Calculated properties

According to DFT-PBEsol, a nitrogen-on-oxygen substitution in rhombohedral BaTiO3 (16.7% N) has a total spin magnetic moment of the cell of 1 μB and a maximum local spin moment of 0.283 μB.